Computed values

We ran PBE+D3(BJ) on SnCuO₂ (#99) and found that its volume is 15 Å3/atom.

When Li₃PO₄ (#139) is calculated with r2SCAN meta-GGA, the theoretical band gap is 3.2 eV. In experiments on Li3PO4 (γ, Pnma), the band gap is 8.0 eV (single crystal).